Calculated properties

## an interstitial O2 molecule in amorphous In-Zn oxide (In:Zn = 2:1)
HSE06 (relaxed in HSE06) results
remark: a learned potential made the glass; not checked against measurements, and a related check on crystals missed
standard deviation of the effective correlation energy (U) for sites next to voids: 0.41 eV